Calculated properties

Crystal  Space group  Functional  Result
MgSc2HfS6  R3  DFT (r2SCAN)  energy above the ground-state hull 51 meV/atom; E_coh 5.32 eV per atom; mass density 3.83 g/cc; E_form (SOC) -1.933 eV per atom
CsNpTaO6  Imma  hybrid DFT (HSE06)  theoretical minimum direct band gap 3.43 eV
As3Se2  R-3m  r²SCAN+rVV10  E_f -0.02 eV per atom
GaO  Imm2  GW (G₀W₀@r²SCAN)  theoretical minimum direct band gap 3.54 eV; Z factor at the valence band edge 0.78; quasiparticle weight at the conduction band minimum 0.82; theoretical band gap with SOC 3.54 eV; theoretical minimum direct band gap with spin-orbit coupling 3.54 eV
V3Cr2Pd  P4/mmm  DFT (r2SCAN)  dip position in the reflection spectrum 580 nm; minimum reflectance of the dip 53 %
Sr2H3B5O11  C2  DFT (r2SCAN)  hole effective mass along b 4.8 mₑ; m* of holes at 8° from the normal to (001) 6.7 mₑ; mh* (8° from a) 11 mₑ
Sc2MgPd4Sn  R-3m  DFT (r2SCAN)  DOS at EF 0.37 per eV per atom
Ca4MgTe5  R-3m  hybrid DFT (HSE06)  theoretical minimum direct band gap 3.18 eV; theoretical band gap with SOC 2.02 eV; theoretical minimum direct band gap with spin-orbit coupling 3.03 eV
Hf3B2Bi  P63/mmc  DFT (r2SCAN)  average net Bader charge per Hf atom 1.65 e; average net Bader charge per B atom -2.05 e; average net Bader charge per Bi atom -0.86 e
Sr4OF6  P42/nmc  DFT (r2SCAN)  C11 109 GPa; C12 48.6 GPa; C13 52.5 GPa; C33 107 GPa; C44 32.6 GPa; C66 28.8 GPa
La3Ni3In8  C2/m  DFT (r2SCAN)  PDOS(EF) of lanthanum 5d orbitals per eV per atom of La 0.74; PDOS(EF) of lanthanum 4f orbitals per eV per atom of La 0.095; PDOS(EF) of nickel 3d orbitals per eV per atom of Ni 0.58; PDOS(EF) of indium 5s orbitals per eV per atom of In 0.041; PDOS(EF) of indium 5p orbitals per eV per atom of In 0.30
K2LaAcS4  P2/m  r²SCAN+rVV10 shifted to the HSE06 gap  index of refraction at 589 nm for light polarized perpendicular to the ab-plane 2.11; real part of the refractive index for E ∥ b at 589 nm 2.24; refractive index for 589 nm light polarised parallel to the a-axis 2.24
MoCo2Zn  P4/mmm  DFT (r2SCAN)  interband imaginary permittivity ε″ at 3 eV 22; interband imaginary permittivity ε″ at 5 eV 9.5
Ag3Sb2F18  P21/c  r²SCAN+rVV10 shifted to the HSE06 gap  RI (long-wavelength limit) 1.76; optical permittivity ε_opt 3.09; optical constant n at 589 nm 1.90; long-wavelength refractive-index anisotropy 0.296; birefringence Δn at 589 nm 0.437; E_onset (direct absorption, α = 1/μm) 2.47 eV
Mo2Rh5Ir  Amm2  DFT (r2SCAN)  average interband ε₂ between 800 and 2500 nm 53
HfTiSi4  Amm2  DFT (r2SCAN)  average Bader volume of Hf 13.3 Å3; average Bader volume of Ti 9.9 Å3; average Bader volume of Si 17.0 Å3
AgSn2Bi  P4/mmm  r²SCAN+rVV10  tin electric field gradient (Vzz) 1.16 ×10²¹ V/m²; asymmetry parameter η of the Sn EFG tensor 0.00; bismuth electric field gradient (Vzz) 13.7 ×10²¹ V/m²; asymmetry parameter η of the Bi EFG tensor 0.00; absolute value of eQV_zz/h at the bismuth nucleus 140 MHz; highest pure quadrupole resonance frequency of bismuth 23.4 MHz
RbAmSe2  R-3m  r²SCAN+rVV10  compression modulus 37 GPa
RaSr2MgSi2O8  P-3m1  DFT (r2SCAN)  radium electric field gradient (Vzz) -29.1 ×10²¹ V/m²; asymmetry parameter η of the Ra EFG tensor 0.00; strontium electric field gradient (Vzz) -3.18 ×10²¹ V/m²; asymmetry parameter η of the Sr EFG tensor 0.00; absolute value of eQV_zz/h at the strontium nucleus 23.5 MHz; highest pure quadrupole resonance frequency of strontium 3.91 MHz
MgPd4  I4/m  DFT (r2SCAN)  average interband ε₂ between 800 and 2500 nm 51
Y3Pd4Al7  C2/m  DFT (r2SCAN)  real dielectric function ε1(633 nm) -8.9; absorptive part ε2 of the complex permittivity for 633 nm light 18
Mg5Zn2Al  P63/mmc  DFT (r2SCAN)  average Bader volume of Mg 8.7 Å3; average Bader volume of Zn 42.2 Å3; average Bader volume of Al 36.4 Å3
H2BOF3·H2O  P21/c  r²SCAN+rVV10  a-axis hole mass mh,a 4.1 mₑ; c-axis hole effective mass 13 mₑ
La2ScPd3Ge4  P-4m2  DFT (r2SCAN)  interband imaginary permittivity ε″ at 3 eV 11; interband imaginary permittivity ε″ at 5 eV 8.4